2H-WTe2, +0.75% [11-20] uniaxial strain by HLE17 -> reflectance at 589 nm 44.39 %, refractive index n (λ = 589 nm) 4.357, extinction coefficient at 589 nm 1.625, refractive index n (λ = 193 nm) 1.458, extinction coefficient at 193 nm 1.744
TaNi3AlGa (space group P4mm) by MS-PBEl -> reflectance at 589 nm 38.86 %, refractive index n (λ = 589 nm) 2.589, extinction coefficient at 589 nm 2.014, refractive index n (λ = 193 nm) 1.700, extinction coefficient at 193 nm 2.662
IrGe (space group Pnma), at 3 GPa by DFT (PBEsol) -> reflectance at 589 nm 43.67 %, refractive index n (λ = 589 nm) 3.533, extinction coefficient at 589 nm 2.130, refractive index n (λ = 193 nm) 2.386, extinction coefficient at 193 nm 2.571
SnSi6C3Ge4 (space group Cm), +0.75% [100] uniaxial strain by DFT (PBEsol) -> reflectance at 589 nm 54.71 %, refractive index n (λ = 589 nm) 4.441, extinction coefficient at 589 nm 3.101, refractive index n (λ = 193 nm) 1.353, extinction coefficient at 193 nm 2.408
Ti2SnO (space group P63/mmc) by DFT (PBEsol) -> reflectance at 589 nm 50.45 %, refractive index n (λ = 589 nm) 2.607, extinction coefficient at 589 nm 2.834, refractive index n (λ = 193 nm) 0.983, extinction coefficient at 193 nm 2.150
Pb3SnSe4 (space group I4/mmm) by DFT (PBEsol) -> reflectance at 589 nm 59.68 %, refractive index n (λ = 589 nm) 5.890, extinction coefficient at 589 nm 3.310, refractive index n (λ = 193 nm) 1.087, extinction coefficient at 193 nm 1.374
V2MoC2 (space group Cmc21), cell parameters taken from V2CrC2 by DFT (r2SCAN) -> reflectance at 589 nm 58.05 %, refractive index n (λ = 589 nm) 3.285, extinction coefficient at 589 nm 3.600, refractive index n (λ = 193 nm) 2.340, extinction coefficient at 193 nm 2.316
NiAs-type ScTe, (10-10) in-plane biaxial strain of -1.5% by DFT (r2SCAN) -> reflectance at 589 nm 21.30 %, refractive index n (λ = 589 nm) 1.747, extinction coefficient at 589 nm 1.155, refractive index n (λ = 193 nm) 2.034, extinction coefficient at 193 nm 2.329
FeTlO3 (space group R-3), under +1.5% shear between [1-100] and [11-20] by DFT (PBEsol) -> reflectance at 589 nm 35.30 %, refractive index n (λ = 589 nm) 2.575, extinction coefficient at 589 nm 1.772, refractive index n (λ = 193 nm) 1.487, extinction coefficient at 193 nm 1.540
Hf6PtAl2 (space group P-62m) by DFT (PBEsol) -> reflectance at 589 nm 53.54 %, refractive index n (λ = 589 nm) 3.986, extinction coefficient at 589 nm 3.075, refractive index n (λ = 193 nm) 1.538
Pb3SnSe3Te (space group Amm2), (001)-plane biaxial strain: -3%, cell clamped out of plane by DFT (r2SCAN) -> reflectance at 589 nm 57.98 %, refractive index n (λ = 589 nm) 5.835, extinction coefficient at 589 nm 2.970, refractive index n (λ = 193 nm) 0.941, extinction coefficient at 193 nm 1.504
Ta2MoWCo8 (space group P-4m2) by MS2 -> reflectance at 589 nm 61.99 %, refractive index n (λ = 589 nm) 2.748, extinction coefficient at 589 nm 3.856, refractive index n (λ = 193 nm) 1.175, extinction coefficient at 193 nm 2.495
MoCu2Co (space group Cmcm) by DFT (PBEsol) -> reflectance at 589 nm 60.55 %, refractive index n (λ = 589 nm) 3.901, extinction coefficient at 589 nm 3.941, refractive index n (λ = 193 nm) 1.192, extinction coefficient at 193 nm 1.991
beta-TiIr (space group Pm-3m), pressure: 8 GPa by AM05 -> reflectance at 589 nm 44.88 %, refractive index n (λ = 589 nm) 3.709, extinction coefficient at 589 nm 2.178, refractive index n (λ = 193 nm) 1.091, extinction coefficient at 193 nm 2.674
Sr2RuCoO6 (space group C2/m) by MVS -> reflectance at 589 nm 31.28 %, refractive index n (λ = 589 nm) 1.749, extinction coefficient at 589 nm 1.620, refractive index n (λ = 193 nm) 1.246, extinction coefficient at 193 nm 0.920
TiMoTaC3 (space group C2) by MS-PBEl -> reflectance at 589 nm 41.90 %, refractive index n (λ = 589 nm) 2.643, extinction coefficient at 589 nm 2.219, refractive index n (λ = 193 nm) 2.083, extinction coefficient at 193 nm 2.439
CoNi3Ge2 (space group P4mm), (001) in-plane biaxial strain of +1.6% by DFT (PBEsol) -> reflectance at 589 nm 58.11 %, refractive index n (λ = 589 nm) 3.180, extinction coefficient at 589 nm 3.591, refractive index n (λ = 193 nm) 1.420, extinction coefficient at 193 nm 2.011
Nb2N (space group I41/amd) by DFT (r2SCAN) -> reflectance at 589 nm 55.04 %, refractive index n (λ = 589 nm) 3.990, extinction coefficient at 589 nm 3.255, refractive index n (λ = 193 nm) 1.802, extinction coefficient at 193 nm 2.556
ZnN (space group F-43m) by rMS-RPBEl -> reflectance at 589 nm 86.46 %, refractive index n (λ = 589 nm) 0.388, extinction coefficient at 589 nm 3.090, refractive index n (λ = 193 nm) 2.094, extinction coefficient at 193 nm 0.469
TiW2Mn (space group P4/nmm), +2.4% biaxial strain in the (001) plane, other dimensions held by DFT (PBEsol) -> reflectance at 589 nm 60.47 %, refractive index n (λ = 589 nm) 4.248, extinction coefficient at 589 nm 3.930, refractive index n (λ = 193 nm) 0.911, extinction coefficient at 193 nm 2.870
InGa2AlSb4 (space group Ama2) by DFT (PBEsol) -> reflectance at 589 nm 44.48 %, refractive index n (λ = 589 nm) 4.032, extinction coefficient at 589 nm 1.931, refractive index n (λ = 193 nm) 0.733, extinction coefficient at 193 nm 2.099
PtCu3 (space group Pmm2), -2% [010] uniaxial strain by DFT (r2SCAN) -> reflectance at 589 nm 62.90 %, refractive index n (λ = 589 nm) 2.475, extinction coefficient at 589 nm 3.822, refractive index n (λ = 193 nm) 1.323, extinction coefficient at 193 nm 1.685
CaCr7O12 (space group Im-3) by DFT (PBEsol) -> reflectance at 589 nm 27.41 %, refractive index n (λ = 589 nm) 2.986, extinction coefficient at 589 nm 0.751, refractive index n (λ = 193 nm) 1.908, extinction coefficient at 193 nm 1.569
Cd2In3MnS8 (space group R-3m), cell parameters taken from Mg2In3MnS8 by DFT (r2SCAN) -> reflectance at 589 nm 19.21 %, refractive index n (λ = 589 nm) 2.540, extinction coefficient at 589 nm 0.211, refractive index n (λ = 193 nm) 2.402, extinction coefficient at 193 nm 1.807
Ga3Al3N4P2 (space group P3m1) by r2SCAN-L -> reflectance at 589 nm 21.45 %, refractive index n (λ = 589 nm) 2.725, extinction coefficient at 589 nm 0.034, refractive index n (λ = 193 nm) 2.292, extinction coefficient at 193 nm 2.098
Cd8S3O2SeTe2 (space group Pmm2) by DFT (r2SCAN) -> reflectance at 589 nm 19.43 %, refractive index n (λ = 589 nm) 2.545, extinction coefficient at 589 nm 0.260, refractive index n (λ = 193 nm) 1.953, extinction coefficient at 193 nm 1.809
SrCaSe4 (space group P4/nbm), cell parameters taken from SrCaTe4 by GW (G0W0@r2SCAN) -> reflectance at 589 nm 15.78 %, refractive index n (λ = 589 nm) 2.318, extinction coefficient at 589 nm 0.000, refractive index n (λ = 193 nm) 2.028, extinction coefficient at 193 nm 1.470
Zn2CuGaSe4 (space group Amm2) by DFT (r2SCAN) -> reflectance at 589 nm 24.22 %, refractive index n (λ = 589 nm) 2.869, extinction coefficient at 589 nm 0.416, refractive index n (λ = 193 nm) 2.356, extinction coefficient at 193 nm 2.218
TaCo3 (space group I4/mmm) by WC -> reflectance at 589 nm 62.05 %, refractive index n (λ = 589 nm) 4.697, extinction coefficient at 589 nm 4.129, refractive index n (λ = 193 nm) 1.125, extinction coefficient at 193 nm 2.520
Hf6GaSi (space group P-6m2) by DFT (r2SCAN) -> reflectance at 589 nm 50.56 %, refractive index n (λ = 589 nm) 3.133, extinction coefficient at 589 nm 2.876, refractive index n (λ = 193 nm) 1.709, extinction coefficient at 193 nm 2.464
SnTe (space group P63/mmc), starting from the NiAs-type structure by DFT (r2SCAN) -> reflectance at 589 nm 61.00 %, refractive index n (λ = 589 nm) 5.343, extinction coefficient at 589 nm 3.817, refractive index n (λ = 193 nm) 0.642, extinction coefficient at 193 nm 2.071; vs observed: SnTe (Fm-3m): refractive index = 6.5
LuInSc2Tl4Se8 (space group C2/m) by DFT (PBEsol) -> reflectance at 589 nm 38.96 %, refractive index n (λ = 589 nm) 4.220, extinction coefficient at 589 nm 0.638, refractive index n (λ = 193 nm) 1.018, extinction coefficient at 193 nm 2.010